Calculated properties

Calculations on InNi6Ti (P4/mmm, No. 123) with r2SCAN yield a computed electronic band gap of 0.00 eV.
Calculations on SnInAgTi (Pmmm, No. 47) with r²SCAN+SOC yield a computed electronic band gap of 0.00 eV.